Computed values

HSE06 at r2SCAN's lattice run on InGaZnO₄ (space group #10), N-on-O substitution (NO), Ga and Zn ordered in rows, charge -1, Cs symmetry finished: average distance between the defect N atom and 2 neighboring Ga atoms = 1.869 Å